Compound & Case & Theory & Remark & Surface stress f along the 2.90 Å cell axis (f > 0 for tension) [N/m] & Surface stress in the in-plane direction orthogonal to the 2.90 Å edge of the surface cell (positive values tensile) [N/m] \\
\hline
a free-standing (001) film of 5 cation layers cut from θ (C2/m) Al2O3 & indexed on a 11.8 × 2.9 × 5.6 Å cell, bare & r2SCAN+rVV10 & not checked against measurements & -3.28 & 3.10 \\